First-principles data

According to harmonic transition-state theory on RPBE//rev-vdW-DF2, the elementary step *CH$_{3}$C(O)CHC(CH$_{2}$)O → *CH$_{3}$C(O)CHCCH$_{2}$ + *O over Sc/Si-terminated ScSi(010) (lattice parameters ordered c < a < b) (remark: the program warned about an electronic state) has a log10 k$_{fwd}$ (s⁻¹) at 200 °C of -3.3, a log10 k$_{fwd}$ (s⁻¹) at 300 °C of -0.5, a log10 k$_{fwd}$ (s⁻¹) at 400 °C of 1.5 and a lg(k$_{rev}$/s⁻¹) at 300 °C, site-normalised, unit coverages of -2.5.